Calculated properties

compound, system, method, remark, result
vacuum-separated Hf0.5Zr0.5O2 (001) slab containing 6 cation planes and constructed from the non-centrosymmetric orthorhombic structure (space group Pca2_1), "polar axis c, Hf and Zr in alternating planes, 1×2 cell, with 2 OH⁻ on the positive face and 2 H⁺ on the negative face, doped with 1 Mg for Hf and 1 O vacancy per 53 Å² cell, dopants in the middle layers", one-shot HSE06 on r2SCAN+rVV10 orbitals and geometries, not checked against measurements; the doped film is only metastable; includes a rearrangement of a face, solution energy (taking up rock-salt MgO and giving off monoclinic HfO2) 0.694 eV per Mg
free-standing (100) nanosheet of β-Ga2O3 (C2/m) containing 6 layers of cations, "indexed on a 12.2 × 3.0 × 5.8 Å cell, 2×1 cell, bare, doped with 1 Mg for Ga and 1 interstitial H per 35 Å² cell, dopants in the second cation layer", LDA on r2SCAN+rVV10 geometries, not checked against measurements, solution energy (taking up rock-salt MgO and H2O and giving off β-Ga2O3) -0.212 eV per Mg; change on doping in the vacuum-level step (face near the dopants minus far face) 0.12 eV
a free-standing (001) film of 6 cation layers cut from monoclinic (P21/c) HfO2, "2×1 cell, bare, doped with 1 Mg for Hf and 1 O vacancy per 53 Å² cell, dopants in the outermost cation layer", one-shot HSE06 on r2SCAN+rVV10 orbitals and geometries, not checked against measurements, solution energy (taking up rock-salt MgO and giving off monoclinic HfO2) 0.016 eV per Mg